compound	symmetry	system	functional	result
GdRu4Ga8	I4/mmm	+3% biaxial strain in the (001) plane, other dimensions held	PET-OMat-S (machine-learned potential)	energy relative to the unstrained cell 24.41 meV/atom; mean in-plane stress, positive in tension 7.406 GPa
Cd5HgSe6	Cm	-2.4% uniaxial strain along [100]	PBEsol	energy relative to the unstrained cell 2.305 meV/atom; uniaxial stress, positive in tension -1.004 GPa
Cs₄SeS₄	P4̄3m	+3% biaxial strain in the (111) plane	PBEsol+D3(BJ)	energy relative to the unstrained cell 4.745 meV/atom; mean in-plane stress, positive in tension 0.677 GPa
ordered Hf₀.₅Zr₀.₅O₂	P4̄m2	-0.8% biaxial strain in the (110) plane	PBEsol	energy relative to the unstrained cell 2.211 meV/atom; mean in-plane stress, positive in tension -3.663 GPa
ordered NiGe₀.₂₅Si₀.₇₅	R3	+2.4% biaxial strain in the (0001) plane	PET-OMat-S (machine-learned potential)	energy relative to the unstrained cell 7.226 meV/atom; mean in-plane stress, positive in tension 3.935 GPa
Al₃Zr₁₀Sb₃	P6̄2m	-2.4% biaxial strain in the (0001) plane	SevenNet-l3i5 (machine-learned potential)	energy relative to the unstrained cell 14.61 meV/atom; mean in-plane stress, positive in tension -4.789 GPa
ordered Ge₀.₃Si₀.₇	R3m	+3% biaxial strain in the (0001) plane	PET-OMat-S (machine-learned potential)	energy relative to the unstrained cell 21.48 meV/atom; mean in-plane stress, positive in tension 5.134 GPa
caesium peroxide (CsO)	Immm	+1% biaxial strain in the (100) plane	PBEsol	energy relative to the unstrained cell 0.484 meV/atom; mean in-plane stress, positive in tension 0.417 GPa
Ru₃SiGe₄	P3m1	-0.75% biaxial strain in the (0001) plane	PET-OMat-S (machine-learned potential)	energy relative to the unstrained cell 0.879 meV/atom; mean in-plane stress, positive in tension -1.055 GPa
W3MoO12	P4mm	-2% biaxial strain in the (001) plane	PET-OMat-S (machine-learned potential)	energy relative to the unstrained cell 16.07 meV/atom; mean in-plane stress, positive in tension -8.943 GPa
Nb₅Hf₃C₂N₆	Amm2	+2% biaxial strain in the (001) plane, other dimensions held	PET-OMAD-S (machine-learned potential)	energy relative to the unstrained cell 17.32 meV/atom; mean in-plane stress, positive in tension 12.10 GPa
K4NaAgCl6	Cmmm	+2.25% shear strain between [010] and [001]	PBE	energy relative to the unstrained cell 0.326 meV/atom; shear stress 0.160 GPa
PtHfS₂Se₂	Pm	+1.5% shear strain between [010] and [100]	r²SCAN+rVV10	energy relative to the unstrained cell 0.163 meV/atom; shear stress 0.157 GPa
nickel (Ni)	-	-1.5% biaxial strain in the (111) plane	MEAM (force field)	energy relative to the unstrained cell 6.750 meV/atom; mean in-plane stress, positive in tension -6.880 GPa
ordered Hf₀.₇₅Zr₀.₂₅O₂	I4̄2m	+1% uniaxial strain along [001]	PBEsol	energy relative to the unstrained cell 0.923 meV/atom; uniaxial stress, positive in tension 2.981 GPa
Nb₅C₂N₃	R3̄m	-1.2% biaxial strain in the (0001) plane	SevenNet-l3i5 (machine-learned potential)	energy relative to the unstrained cell 3.748 meV/atom; mean in-plane stress, positive in tension -4.525 GPa
W2MoSi6	C2/m	+0.5% biaxial strain in the (010) plane	MACE-MPA-0 (machine-learned potential)	energy relative to the unstrained cell 1.245 meV/atom; mean in-plane stress, positive in tension 2.944 GPa
AlIn₃Sc₂N₆	Pm	+1% uniaxial strain along [100]	r²SCAN	energy relative to the unstrained cell 0.978 meV/atom; uniaxial stress, positive in tension 2.927 GPa
Li3VO4	Pmn21	+1.6% uniaxial strain along [010], other dimensions held	SevenNet-0 (machine-learned potential)	energy relative to the unstrained cell 0.839 meV/atom; uniaxial stress, positive in tension 1.502 GPa
Nb3Rh	Pm-3n	+0.8% biaxial strain in the (001) plane	PET-OMAD-S (machine-learned potential)	energy relative to the unstrained cell 2.322 meV/atom; mean in-plane stress, positive in tension 2.734 GPa
ordered Y₅Ge₁.₅Si₁.₅	P6̄2m	-1.5% uniaxial strain along [0001]	PBE	energy relative to the unstrained cell 2.016 meV/atom; uniaxial stress, positive in tension -1.696 GPa
ordered W₀.₈Mo₀.₂N	P6̄m2	+0.8% biaxial strain in the (0001) plane	PET-MAD-S 1.6 (machine-learned potential)	energy relative to the unstrained cell 2.064 meV/atom; mean in-plane stress, positive in tension 4.001 GPa
Ga₄In₂As₅Sb	P3m1	-2% uniaxial strain along [11-20]	PET-OMat-S (machine-learned potential)	energy relative to the unstrained cell 2.471 meV/atom; uniaxial stress, positive in tension -1.459 GPa
BST 50/50 (BaSrTi₂O₆)	R3m	-2% biaxial strain in the (0001) plane	PET-OMat-S+D3(BJ) (machine-learned potential)	energy relative to the unstrained cell 10.86 meV/atom; mean in-plane stress, positive in tension -7.224 GPa
FeScBi₂O₆	R3	+2% biaxial strain in the (11-20) plane	PET-OMat-S (machine-learned potential)	energy relative to the unstrained cell 5.056 meV/atom; mean in-plane stress, positive in tension 2.924 GPa
rock-salt lead monotelluride	-	-1% biaxial strain in the (110) plane	rev-vdW-DF2	energy relative to the unstrained cell 1.787 meV/atom; mean in-plane stress, positive in tension -0.805 GPa
WTiN	P3m1	-3% uniaxial strain along [0001]	PET-OMAD-S (machine-learned potential)	energy relative to the unstrained cell 10.48 meV/atom; uniaxial stress, positive in tension -9.390 GPa
Zn₂CdMgO₄	Amm2	-1.6% uniaxial strain along [010]	PET-OMat-S (machine-learned potential)	energy relative to the unstrained cell 1.039 meV/atom; uniaxial stress, positive in tension -1.470 GPa
ordered Si₀.₅Sn₀.₅	Imm2	+2% uniaxial strain along [100], other dimensions held	GFN1-xTB (tight binding)	energy relative to the unstrained cell 3.418 meV/atom; uniaxial stress, positive in tension 1.971 GPa
Al3P2As	P3m1	+2.25% biaxial strain in the (10-10) plane	GFN1-xTB (tight binding)	energy relative to the unstrained cell 8.363 meV/atom; mean in-plane stress, positive in tension 2.668 GPa
CuAu-I ordered InGaAs2	P-4m2	-0.75% biaxial strain in the (001) plane	PBE	energy relative to the unstrained cell 0.897 meV/atom; mean in-plane stress, positive in tension -0.648 GPa
A15 vanadium-gallium	Pm3̄n	+3.38% shear strain between [110] and [001]	CHGNet 0.3.0 (machine-learned potential)	energy relative to the unstrained cell 1.394 meV/atom; shear stress 1.064 GPa